Mg3Cd3SeTe5 (P3m1), Sb_Mg center (site 2 of 3), 1 of 9 replaced by r²SCAN+D4 (remark: doubtful: the moment doesn't fit the electron count, so bands are partly filled on this k-mesh) => total spin magnetic moment of the cell 0.778 Bohr magnetons, largest local magnetic moment (spin contribution) 0.221 Bohr magnetons
PbHCl (P63/mmc), (11-20) surface, 7.8 Å film by GGA-PBE => calculated E_g (direct) 0.956 eV
PbSnTe2(110) surface (P4/mmm), 6.4 Å thick by r²SCAN => surface energy σ 0.1 J/m^2
HfMoCN (P3m1), (11-20) surface, 8.9 Å film by DFT-LDA (remark: doubtful: it includes the strain energy of another functional's geometry) => surface energy σ 3.2 J/m^2
Sn3SiGeC3 (P3m1) by SCAN (remark: doubtful: it includes the strain energy of another functional's geometry) => energy of mixing ΔE_mix (reference states: Sn3SiGe4 and Sn3SiC4, both in space group P3m1) -166.2 meV/atom
Gd2ThFe9 (R3m) by GGA-PBEsol => enthalpy of formation 0.0 eV/atom
Mg2AsI(11-20) surface (R3m), 8.9 Å thick by GGA-PBE => surface energy σ 0.3 J/m^2
ScCu2AlO4(11-20) surface (P-3m1), 7.5 Å thick by SevenNet-0 (machine-learned potential) => surface energy σ 0.9 J/m^2
FeB2 (Pnma), (100) surface, 4.8 Å film by GGA-PBEsol => surface energy σ 3.1 J/m^2
Pb2Sn2SeS3 (Fmm2) by DFT-LDA => enthalpy of formation -0.5 eV/atom
orthorhombic nickel monogermanide(100) surface, 7.9 Å thick by WC => electron work function 4.6 eV
MgO (magnesium monoxide) (F-43m) by HSE06@PBE => calculated band gap E_g 5.1 eV [experiment: MgO (cubic, Fm-3m): band gap = 7.5 eV]
Sr2SnTiO6 (Fm-3m) by mBJ (remark: doubtful) => hole effective mass (harmonic mean over directions) 1.380 m_e
HfZr2TiO8 (C222) by GGA-PBEsol => volume per atom 13 Å³/atom
fluorite-type cobalt disilicide (Fm-3m) by DFT-LDA => electronic DOS in a window of about ±0.2 eV centered on the Fermi energy 0.331 states/eV per atom, average Fermi velocity 7.727 10⁵ m/s
InSbSeTe2 (R3m) by r²SCAN+D3(BJ) (remark: doubtful: the gap is so narrow that the bands may be inverted) => hole effective mass (harmonic mean over directions) 0.356 m_e
CdS (cadmium monosulfide) (P63/mmc), (11-20) slab, 11.5 Å thick by DFT-LDA => CBM depth below vacuum 5.4 eV [experiment: CdS (P63mc): electron affinity = 4.5 eV (approximate value)]
IrAsI (P3m1), 2D sheet, layer count 2 by GGA-PBE => electronic DOS in a window of about ±0.2 eV centered on the Fermi energy 0.630 states/eV per atom
zinc-blende iron mononitride(110) surface (F-43m), 8.9 Å thick by r²SCAN (remark: doubtful) => surface energy σ 1.8 J/m^2
In3GaSe3S (P3m1) by PBE+D3(BJ) => calculated maximum bandgap in the neighbourhood of the Fermi energy 0.411 eV, calculated energy gap between occupied and unoccupied states 0.411 eV
hexagonal diamond Si (P63/mmc), (11-20) surface, 5.7 Å film, hydrogen-capped by HSE => calculated E_g (direct) 3.064 eV [experiment: bulk Si (diamond, Fd-3m): smallest direct gap = 3.4 eV (approximate)]
ZrTa4C5 (I4/m) by vdW-DF-cx => electronic DOS in a window of about ±0.4 eV centered on the Fermi energy 0.299 states/eV per atom
BaPbTi2O6 (I4mm), neutral Ba interstitial, 30-atom cell by DFT-LDA (remark: doubtful) => total spin magnetic moment of the cell 0.196 Bohr magnetons, largest local magnetic moment (spin contribution) 0.041 Bohr magnetons
GaN (gallium mononitride), slab cut parallel to the (110) plane, roughly 11 angstroms thick by GGA-PBEsol => CBM depth below vacuum 4.3 eV